{"compound": "Ca6GaAl", "system": "thin (100)-oriented layer, approximately 13 Å in thickness, {110}-oriented in the parent tetragonal frame, zinc in place of the outermost aluminum", "method": "HSE06", "work function [eV]": 2.9}
{"compound": "rhombohedral CoAg2Cu(11-20) surface", "space_group": "R3m", "system": "8.1 Å thick layer", "method": "PBEsol", "work function [eV]": 4.3}
{"compound": "tetragonal YCoRuGe2(100) surface", "space_group": "I-4m2", "system": "8.1 Å thick layer", "method": "PBEsol", "work function [eV]": 4.4}
{"compound": "Cr3N", "space_group": "P6322", "system": "(11-20) surface, 4.6 Å film", "method": "r2SCAN", "work function [eV]": 4.0}
{"compound": "orthorhombic LaNi3Zn2(110) surface", "space_group": "Cmcm", "system": "18.4 Å thick layer", "method": "WC", "work function [eV]": 2.9}
{"compound": "monoclinic TaWS2Se2", "space_group": "Cm", "system": "atomically thin sheet, 1 monolayer", "method": "TM", "remark": "doubtful", "work function [eV]": 5.7}
{"compound": "BaSrIn", "space_group": "F-43m", "system": "(110) surface, 5.8 Å film", "method": "HSE03", "work function [eV]": 2.5}
{"compound": "monoclinic In6Ga2Bi(010) surface", "space_group": "C2/m", "system": "9.4 Å thick layer", "method": "HISS", "work function [eV]": 4.1}
{"compound": "LaPtGa2", "system": "thin (001)-oriented layer, thickness t ≈ 9 Å (ordered-cell indices), In substitution at the outermost Ga sites", "method": "HISS", "work function [eV]": 4.4}
{"compound": "Ag8Sn", "space_group": "I4/mmm", "system": "(001) surface, 4.1 Å film", "method": "HSE06", "work function [eV]": 4.1}
{"compound": "monoclinic Pd8Zn2Sb(110) surface", "space_group": "C2/m", "system": "3.9 Å thick layer", "method": "PBEsol", "work function [eV]": 4.8}
{"compound": "tetragonal Ti4CoCu3(100) surface", "space_group": "I4mm", "system": "4.3 Å thick layer", "method": "PBEsol", "work function [eV]": 4.2}
{"compound": "tetragonal La3Cu2(101) surface", "space_group": "I4/mmm", "system": "7.1 Å thick layer", "method": "PBEsol", "work function [eV]": 3.4}
{"compound": "tetragonal Sc3Au2Cu(101) surface", "space_group": "P4/mmm", "system": "9.4 Å thick layer", "method": "PBEsol", "work function [eV]": 3.7}
{"compound": "tetragonal RuRh4Al5(110) surface", "space_group": "P4/mmm", "system": "8.4 Å thick layer", "method": "r2SCAN", "work function [eV]": 4.8}
{"compound": "tetragonal Co2Cu2Al(101) surface", "space_group": "I4/mmm", "system": "8.2 Å thick layer", "method": "BEEF-vdW", "work function [eV]": 4.5}
{"compound": "tetragonal Zr2ZnAl(100) surface", "space_group": "I4/mmm", "system": "6.4 Å thick layer", "method": "r2SCAN", "work function [eV]": 3.7}
{"compound": "tetragonal YbNi2P2(100) surface", "space_group": "I4/mmm", "system": "7.7 Å thick layer", "method": "PBEsol", "work function [eV]": 4.0}
{"compound": "hexagonal Sc3IrRh2Sn3(10-10) surface", "space_group": "P-62m", "system": "6.4 Å thick layer", "method": "r2SCAN", "work function [eV]": 3.9}
{"compound": "tetragonal Ca5Pd4Ag(110) surface", "space_group": "P4/mmm", "system": "9.9 Å thick layer", "method": "optB88-vdW", "work function [eV]": 3.0}
{"compound": "NaCrSe2", "space_group": "R3m", "system": "(11-20) surface, 9.3 Å film", "method": "PBEsol+U", "work function [eV]": 4.5}
{"compound": "orthorhombic Se(100) surface", "space_group": "Cmcm", "system": "12.4 Å thick layer", "method": "r2SCAN", "remark": "doubtful", "work function [eV]": 4.8, "observed": "Se (grey, P3121): work function 5.9 eV"}
{"compound": "Ba2Si", "space_group": "Pnma", "system": "(010) surface, 5.3 Å film", "method": "PBEsol", "work function [eV]": 2.0}
{"compound": "rhombohedral Co2Pd2Ni(11-20) surface", "space_group": "R3m", "system": "6.5 Å thick layer", "method": "r2SCAN", "work function [eV]": 4.4}